DFT results

| Formula | Space group | Functional | Result | observed |
|---|---|---|---|---|
| Sn5 Sr1 Zn1 | #160 | DFT (r2SCAN) | mass per unit volume 5.59 g/cm³; formation energy with respect to competing phases 123 meV per atom; energy of cohesion 2.95 eV atom⁻¹; density of states at the Fermi level 0.42 per eV per atom | - |
| TiVO4 | C2/m | r2SCAN+U | mass per unit volume 3.84 g/cm³; formation energy with respect to competing phases 5 meV per atom | - |
| La1 N3 W2 | #123 | DFT (r2SCAN) | mass per unit volume 11.39 g/cm³; formation energy with respect to competing phases 17 meV per atom; energy of cohesion 6.70 eV atom⁻¹; density of states at the Fermi level 0.24 per eV per atom | - |
| Sn3SiO5 | C2 | r2SCAN+rVV10 | mass per unit volume 5.46 g/cm³; formation energy with respect to competing phases 43 meV per atom; energy of cohesion 5.23 eV atom⁻¹ | - |
| Bi1 Mg1 Ni2 | #81 | r2SCAN+rVV10 | mass per unit volume 8.61 g/cm³; formation energy with respect to competing phases 158 meV per atom; energy of cohesion 3.54 eV atom⁻¹; density of states at the Fermi level 0.55 per eV per atom | - |
| Ge1 Hf1 O6 Zn2 | #61 | DFT (r2SCAN) | mass per unit volume 6.26 g/cm³; formation energy with respect to competing phases 63 meV per atom; energy of cohesion 5.33 eV atom⁻¹ | - |
| C15 MgCu2 | - | DFT (r2SCAN) | mass per unit volume 5.97 g/cm³; energy of cohesion 3.29 eV atom⁻¹; density of states at the Fermi level 0.394 per eV per atom | density 5.76 g/cm³ (single crystal, 298 K) |
| In1 O5 Si1 Tb1 | #74 | DFT (r2SCAN) | mass per unit volume 5.68 g/cm³; formation energy with respect to competing phases 148 meV per atom | - |
| Mg2 O4 Si1 | #1 | DFT (r2SCAN) | mass per unit volume 2.64 g/cm³; formation energy with respect to competing phases 249 meV per atom; energy of cohesion 5.61 eV atom⁻¹ | Mg2 O4 Si1 (forsterite, Pnma): density 3.222 g/cm³ |
| Ba6 Br14 Sr1 | #148 | DFT (r2SCAN) | mass per unit volume 4.25 g/cm³; formation energy with respect to competing phases 6 meV per atom; energy of cohesion 4.08 eV atom⁻¹ | - |
| CsAs2Cl7 | Pnma | DFT (r2SCAN) | mass per unit volume 2.75 g/cm³; formation energy with respect to competing phases 38 meV per atom; energy of cohesion 2.68 eV atom⁻¹ | - |
| Ba1 Ge1 O6 S1 | #2 | DFT (r2SCAN) | mass per unit volume 4.28 g/cm³; formation energy with respect to competing phases 62 meV per atom; energy of cohesion 5.06 eV atom⁻¹ | - |
| Co1 O1 | #66 | hybrid DFT (HSE06) | mass per unit volume 5.63 g/cm³; formation energy with respect to competing phases 240 meV per atom | Co1 O1 (fcc, Fm-3m): density 6.45 g/cm³ |
| Be2TeSe | I-42d | DFT (r2SCAN) | mass per unit volume 4.71 g/cm³; formation energy with respect to competing phases 28 meV per atom; energy of cohesion 3.77 eV atom⁻¹ | - |
| Al2 La1 V1 | #166 | DFT (r2SCAN) | mass per unit volume 4.81 g/cm³; formation energy with respect to competing phases 77 meV per atom; energy of cohesion 4.31 eV atom⁻¹; density of states at the Fermi level 0.58 per eV per atom | - |
| ZrSiSe4 | P21/c | r2SCAN+rVV10 | mass per unit volume 4.56 g/cm³; formation energy with respect to competing phases 12 meV per atom; energy of cohesion 4.63 eV atom⁻¹ | - |
| Au2 Co2 Se5 | #6 | r2SCAN+rVV10 | mass per unit volume 8.94 g/cm³; formation energy with respect to competing phases 47 meV per atom; energy of cohesion 3.67 eV atom⁻¹; density of states at the Fermi level 0.28 per eV per atom | - |
| Hg2Zn3O5 | P21 | r2SCAN+rVV10 | mass per unit volume 8.35 g/cm³; formation energy with respect to competing phases 76 meV per atom; energy of cohesion 3.18 eV atom⁻¹ | - |
| Cd1 Li2 Sn1 Te4 | #31 | r2SCAN+rVV10 | mass per unit volume 4.81 g/cm³; formation energy with respect to competing phases 4 meV per atom; energy of cohesion 2.88 eV atom⁻¹ | - |
| O6 Sr1 W2 | #62 | DFT (r2SCAN) | mass per unit volume 7.75 g/cm³; energy of cohesion 6.42 eV atom⁻¹; density of states at the Fermi level 0.308 per eV per atom | - |
| Sb3 Te5 | #164 | r2SCAN+rVV10 | mass per unit volume 6.34 g/cm³; formation energy with respect to competing phases -1 meV per atom; energy of cohesion 2.73 eV atom⁻¹ | - |
| Ga1 Li1 Mn2 | #225 | DFT (r2SCAN) | mass per unit volume 5.40 g/cm³; energy of cohesion 2.92 eV atom⁻¹; density of states at the Fermi level 0.158 per eV per atom | - |
| Al1 C3 N3 S3 | #162 | r2SCAN+rVV10 | mass per unit volume 2.13 g/cm³; formation energy with respect to competing phases 293 meV per atom; energy of cohesion 5.09 eV atom⁻¹ | - |
| Al6 Cr1 Fe1 Hf2 Zr2 | #164 | DFT (r2SCAN) | mass per unit volume 6.56 g/cm³; energy of cohesion 4.95 eV atom⁻¹; density of states at the Fermi level 0.596 per eV per atom | - |